DFT results

| crystal | system | functional | remark | enthalpy change from the free reactants at 298 K [kJ/mol] |
|---|---|---|---|---|
| product complex (PC) for the ligand exchange TaBr5(g) + AlI3(g) → TaBr4I(g) + AlBrI2(g) | singlet state | PBE0-D3(BJ)//ωB97X-D3(BJ) | not checked against measurements | -91.8 |
| gas-phase MoO2I2 + HCHO → Mo(HCOO)(OH)I2 addition intermediate | singlet, whose only reacting bonds are the old H-C and the new C-O | PW6B95-D3(BJ)//ωB97X-D3(BJ) | not checked against measurements | 1.8 |
| reactant complex of the gas-phase oxidative addition Rh(acac)(cod) + HCl → RhH(acac)(cod)Cl | singlet; acac: acetylacetonate, cod: 1,5-cyclooctadiene | PW6B95-D3(BJ)//ωB97X-D3(BJ) | not checked against measurements | -29.2 |
| post-reaction complex in the gas-phase reaction of HfCl4 with Si(OSiH3)3 to give HfCl3 and SiCl(OSiH3)3 | doublet; second reactant: a molecular model of an E′ centre, which is a threefold Si with an unpaired electron; surface modeled: silica | r²SCAN-D4//ωB97X-D3(BJ) | not checked against measurements; strong spin-orbit coupling is left out | -36.5 |
| the reactant complex of the gas-phase abstraction Cu(iPr-amd) + OH → Cu(CH3CH(CH2)NC(CH3)NCH(CH3)CH3) + H2O | doublet; iPr-amd: N,N'-diisopropylacetamidinate | ωB97M-V//ωB97X-D3(BJ) | not checked against measurements | -281.5 |
| pre-reactive complex for MoOF4 + cyclo-(OSiH2OSiH2OSiH2OSiH2) → MoO(OSiH2OSiH2OSiH2OSiH2F)F3 (gas phase) | singlet; second reactant: a molecular model of a siloxane ring of four Si; surface modeled: silica | PBE0-D3(BJ)//ωB97X-D3(BJ) | not checked against measurements | -48.2 |
| gas-phase H + MoF5 abstraction product complex before dissociation into MoF4 and HF | multiplicity = 3 | ωB97M-V//ωB97X-D3(BJ) | not checked against measurements | -226.8 |
| the product complex of the gas-phase ligand exchange Mo(CH2CHCH2)Cp(CO)2 + Si2H6 → MoHCp(CO)2 + CH2CHCH2SiH2SiH3 | singlet | r²SCAN-D4//ωB97X-D3(BJ) | not checked against measurements | 2.7 |
| product complex of the gas-phase reaction Hf(CH3)2Cp2 + HOSiH2OSiH2OH → Hf(OSiH2OSiH2OH)(CH3)2Cp + CpH | singlet; second reactant: a molecular model of a pair of neighbouring silanols; surface modeled: silica | r²SCAN-D4//ωB97X-D3(BJ) | not checked against measurements | -53.2 |
| the reactant complex of the gas-phase protolysis WH2Cp2 + CH3OH → WH2(CH3O)Cp + CpH | singlet | PW6B95-D3(BJ)//ωB97X-D3(BJ) | not checked against measurements | -27.6 |
| product complex of the gas-phase protolysis Mo(N(CH3)2)4 + HCl → Mo(N(CH3)2)3Cl + HN(CH3)2 | singlet state | ωB97M-V//ωB97X-D3(BJ) | not checked against measurements | -118.1 |
| reactant complex of the gas-phase protolysis Ir(acac)(cod) + N2H4 → Ir(NH2NH)(cod) + Hacac | singlet; Hacac: acetylacetone (enol), acac: acetylacetonate, cod: 1,5-cyclooctadiene | PBE0-D3(BJ)//ωB97X-D3(BJ) | not checked against measurements | -17.3 |
| gas-phase H + RhF6 abstraction product complex before dissociation into RhF5 and HF | multiplicity = 3 | PW6B95-D3(BJ)//ωB97X-D3(BJ) | not checked against measurements | -458.3 |
| reactant complex of the gas-phase ligand exchange Ru(C2H5)Cp(CO)2 + AlI3 → RuCpI(CO)2 + Al(C2H5)I2 | singlet state | PW6B95-D3(BJ)//ωB97X-D3(BJ) | not checked against measurements | -59.6 |
| reactant complex of the gas-phase reaction HfCpCl3 + Si(OH)(CH3)(OSiH3)2 → Hf(OSi(CH3)(OSiH3)2)Cl3 + CpH | singlet; second reactant: a molecular model of a silanol beside a methyl; surface modeled: a low-k organosilicate | ωB97M-V//ωB97X-D3(BJ) | not checked against measurements | -65.7 |
| intermediate of the gas-phase ligand exchange Al(N(CH3)2)3 + Al(CH3)3 → Al(N(CH3)2)2(CH3) + Al(N(CH3)2)(CH3)2 | singlet spin state, old bonds retained alongside the new | PBE0-D3(BJ)//ωB97X-D3(BJ) | not checked against measurements | -151.9 |